- tetragonal LiCaUF₈(101) surface (space group I4̄), outermost layer F, subsurface F and CaF, from the bulk band edges: HSE06 E_vac − E_VBM 8.30 eV
- monoclinic Al₄GeO₈(001) surface (space group C2/m), outermost layer O, subsurface Al, from the bulk band edges: r2SCAN E_vac − E_VBM 8.38 eV
- monoclinic La₂N₂Se(001) surface (space group C2/c), outermost layer N, subsurface La, from the bulk band edges: r2SCAN E_vac − E_VBM 3.79 eV
- double perovskite Ba₂TmNbO₆(111) surface, outermost layer a half layer of Tm, subsurface BaO₃, from the bulk band edges: HSE06 (remark: 4f levels left out) E_vac − E_VBM 3.84 eV
- ZnNi9O10 (space group P-1), (10-1) surface, ending in 2 O (out of Ni2O2) over 2 Ni (out of Ni2O2), Ni2O2 and ZnNiO2, from the bulk band edges: r²SCAN+U E_vac − E_VBM 7.07 eV
- orthorhombic Co₂(SeO₃)F₂(011) surface (space group Pnma), outermost layer O, subsurface Se, from the bulk band edges: r²SCAN+U E_vac − E_VBM 6.66 eV
- Sr2YSbO6 (space group P21/c), (010) surface, ending in O over O and SrO, from the bulk band edges: r2SCAN E_vac − E_VBM 6.61 eV
- triclinic Te₃SeO₈(100) surface (space group P1̄), outermost layer O, subsurface O and Te, from the bulk band edges: r²SCAN+rVV10 E_vac − E_VBM 6.57 eV
- PbFCl-type praseodymium oxychloride(001) surface, outermost layer Cl, subsurface Pr, from the bulk band edges: HSE06 (remark: 4f levels left out) E_vac − E_VBM 8.10 eV
- tetragonal Ta₂Co₂AlSb(001) surface (space group I4̄2d), outermost layer a half layer of Co, subsurface Ta₂AlSb, from the bulk band edges: HSE06 E_vac − E_VBM 4.36 eV
- Ag2In2SiS6 (space group Cc), (010) surface, ending in S (out of SiS4) over SiS3 (out of SiS4) and Ag, from the bulk band edges: r2SCAN E_vac − E_VBM 6.37 eV
- CuPt-ordered Ga2AsP (space group R3m), (01-18) surface, ending in Ga2AsP over Ga2AsP, from the bulk band edges: HSE06 E_vac − E_VBM 5.40 eV
- monoclinic C₄H₈Cl₂NpO₃(110) surface (space group C2/c), outermost layer H (out of HC), subsurface H, C, a half layer of H, a half layer of C, a half layer of H, C, O, C (out of HC) and O, from the bulk band edges: HSE06 E_vac − E_VBM 6.97 eV
- ZrSnGe2O7 (space group C2), (100) surface, ending in O over half a plane of O, Ge, half a plane of O and ZrSnO, from the bulk band edges: HSE06 E_vac − E_VBM 6.20 eV
- triclinic Li₂CuW₂O₈(101) surface (space group P1̄), outermost layer O, subsurface Li, from the bulk band edges: r2SCAN E_vac − E_VBM 7.05 eV
- orthorhombic Ge₄TeSe₃(110) surface (space group Pmn2₁), outermost layer Se, subsurface Ge, from the bulk band edges: r²SCAN+rVV10 E_vac − E_VBM 4.71 eV